SnGa4Zn3Ca2 in C222, In-on-Zn substitution (8-fold site), site fraction 1/9 by PBEsol → density of states within about 0.4 eV of the Fermi level 0.261 states/eV per atom
Ti2Hf2C3N in R-3m, neutral vacancy on the Hf sublattice, 32 atoms/cell by TASK → density of states within about 0.4 eV of the Fermi level 0.213 states/eV per atom
Mo2TiHf5C4N4 in C2 by PBEsol → density of states within about 0.4 eV of the Fermi level 0.344 states/eV per atom, energy of mixing from Ti3MoC2N2 and Hf3MoC2N2 in the Imm2 structure 17.79 meV/atom
Zr3NbTe8 in R-3m by HSE06+D3(BJ) → density of states within about 0.4 eV of the Fermi level 0.339 states/eV per atom
Sn2Ag3Au7 in P2/m by r²SCAN → density of states within about 0.4 eV of the Fermi level 0.345 states/eV per atom
W3Ta2C5 in Amm2 by r2SCAN+D3(BJ) → density of states within about 0.4 eV of the Fermi level 0.482 states/eV per atom
Al4Cu2Rh in Cmmm, Mn-on-Cu substitution, site fraction 1/8 by r²SCAN → density of states within about 0.4 eV of the Fermi level 0.278 states/eV per atom
Ag3AsO4 in P-43n, W substituting for As, 1 in 4 by MS-PBEl → density of states within about 0.4 eV of the Fermi level 0.053 states/eV per atom